{"compound": "Ca2AlSi", "system": "(010) film, approximately 11 Å thick, indexed in the unit cell of the ordered structure", "method": "DFT (PBEsol)", "E_vac − EF [eV]": 3.34}
{"compound": "Nb3Al2C", "space_group": "P4132", "system": "(001) surface, 3.5 Å film", "method": "DFT (LDA)", "remark": "doubtful", "E_vac − EF [eV]": 4.12}
{"compound": "ordered HfS0.5Se1.5", "system": "substitutional As impurity at the S site in a sheet, 12.5% As-doped", "method": "DFT (LDA)", "remark": "doubtful", "E_vac − EF [eV]": 6.04}
{"compound": "Sc4AgIn2Ga(10-10) surface", "space_group": "R-3m, rhombohedral", "system": "thickness t = 7.0 Å", "method": "optPBE-vdW", "E_vac − EF [eV]": 3.79}